Calculated properties

1. hexagonal boron nitride, C–vacancy complex (C_B–V_B), at the measured lattice, charge -1, spin 1/2, about Cs symmetry, nucleus: B with 3 N at 1.39 to 1.50 Å, 1.39 Å from the atom with the most spin: DD-PBE0 on HSE06 geometries isotropic hyperfine parameter a for ¹¹B 5.04 MHz, ¹¹B anisotropic hyperfine constant b (A∥ = a + 2b) 5.39 MHz, ¹¹B nuclear quadrupole coupling eQV_zz/h 3.27 MHz, site spin magnetisation (Voronoi-cell integration) 0.009 electrons